* tetragonal LaFe2AlO6 (space group P4/mmm, No. 123): optPBE-vdW formation energy -1.89 eV per atom
* cubic SrCaFePbO6 (space group F-43m, No. 216): DFT-PBEsol calculated band gap 0.00 eV
* rhombohedral TiZrNbN2 (space group R3m, No. 160): PET-OMat-S (machine-learned potential) elastic constant C44 90.52 GPa, Poisson's ratio (Hill average) 0.302, longitudinal speed of sound in a polycrystal 7.134 km/s, transverse speed of sound in a polycrystal 3.800 km/s, elastic Debye temperature 539.7 K
* monoclinic Si5C2Sn3 (space group Cm, No. 8), uniaxial [010] strain of -1%: DFT-r2SCAN longest distance from Si to its first shell of neighbours 2.751 Å, mean transverse strain 0.240 %